Computed values

tetragonal HfNb₂CN₂(110) (No. 107), film thickness 8.9 Å / r²SCAN / N(E) within ~0.2 eV of EF: 0.322 states/eV per atom
MgIrZn (I4mm), (110) surface, 4.4 Å film / r²SCAN+SOC / N(E) within ~0.2 eV of EF: 0.709 states/eV per atom
triclinic Cu₃Nb₂O₈(010) (No. 2), film thickness 14.4 Å / PBEsol (remark: not the ground state) / N(E) within ~0.2 eV of EF: 0.328 states/eV per atom / degree of spin polarisation around EF: -43.05 % / largest single-site spin moment (m_max): 0.554 μB
tetragonal Fe₂PtPdNi₂ (No. 123) / PBEsol / N(E) within ~0.2 eV of EF: 1.085 states/eV per atom / degree of spin polarisation around EF: -58.81 % / largest single-site spin moment (m_max): 2.823 μB